When melilite-type Be2Gd2GeO7 (at 300 K) is calculated with DFT (r2SCAN), the phonon frequency below which 50% of the heat is carried is 50 cm^-1 and the phonon frequency below which 90% of the heat is carried is 135 cm^-1.

When triclinic Ga4O9Sr3 in P-1 (at 300 K) is calculated with DFT (r2SCAN), the phonon frequency below which 50% of the heat is carried is 41 cm^-1 and the phonon frequency below which 90% of the heat is carried is 150 cm^-1.

We ran DFT (r2SCAN) on trigonal BaGe4O9 in P321 (at 300 K) and found that its phonon frequency below which 50% of the heat is carried is 59 cm^-1 and its phonon frequency below which 90% of the heat is carried is 280 cm^-1.

We ran DFT (r2SCAN) on hexagonal CaLa4O13Si3 in P6_3 (at 300 K) and found that its phonon frequency below which 50% of the heat is carried is 46 cm^-1 and its phonon frequency below which 90% of the heat is carried is 151 cm^-1.

When monoclinic Ge2P2S6 in P2_1/c (at 600 K) is calculated with DFT (r2SCAN), the phonon frequency below which 50% of the heat is carried is 33 cm^-1 and the phonon frequency below which 90% of the heat is carried is 101 cm^-1.

We ran DFT (r2SCAN) on orthorhombic IrLaO3 in Pnma (at 600 K) and found that its phonon frequency below which 50% of the heat is carried is 62 cm^-1 and its phonon frequency below which 90% of the heat is carried is 180 cm^-1.

When trigonal MoSe2Te2W in P3m1 (at 300 K) is calculated with r2SCAN+rVV10, the phonon frequency below which 50% of the heat is carried is 55 cm^-1 and the phonon frequency below which 90% of the heat is carried is 101 cm^-1.

When monoclinic AsBO3 in P2_1/c (at 300 K) is calculated with r2SCAN+rVV10, the phonon frequency below which 50% of the heat is carried is 44 cm^-1 and the phonon frequency below which 90% of the heat is carried is 278 cm^-1.

When orthorhombic Ce2LiRbS4 in Cmcm (at 600 K) is calculated with r2SCAN+rVV10, the phonon frequency below which 50% of the heat is carried is 38 cm^-1 and the phonon frequency below which 90% of the heat is carried is 108 cm^-1.

We ran r2SCAN+U on MnFeGaO4 in Imma (at 600 K) and found that its phonon frequency below which 50% of the heat is carried is 67 cm^-1 and its phonon frequency below which 90% of the heat is carried is 193 cm^-1.

We ran DFT (r2SCAN) on D019 WCo3 in P63/mmc (at 600 K) and found that its phonon frequency below which 50% of the heat is carried is 111 cm^-1 and its phonon frequency below which 90% of the heat is carried is 234 cm^-1.

When triclinic F6PdV in P-1 (at 300 K) is calculated with r2SCAN+U, the phonon frequency below which 50% of the heat is carried is 47 cm^-1 and the phonon frequency below which 90% of the heat is carried is 123 cm^-1.

When cubic AuInZr in F-43m (at 600 K) is calculated with DFT (r2SCAN), the phonon frequency below which 50% of the heat is carried is 53 cm^-1 and the phonon frequency below which 90% of the heat is carried is 125 cm^-1.

When rhombohedral F6GaRh in R-3 (at 600 K) is calculated with DFT (r2SCAN), the phonon frequency below which 50% of the heat is carried is 76 cm^-1 and the phonon frequency below which 90% of the heat is carried is 180 cm^-1.

When MnTa2O6 in Pbcn (at 300 K) is calculated with r2SCAN+U, the phonon frequency below which 50% of the heat is carried is 56 cm^-1 and the phonon frequency below which 90% of the heat is carried is 182 cm^-1.

When orthorhombic PdPtS2 in Pmmm (at 300 K) is calculated with DFT (r2SCAN), the phonon frequency below which 50% of the heat is carried is 66 cm^-1 and the phonon frequency below which 90% of the heat is carried is 131 cm^-1.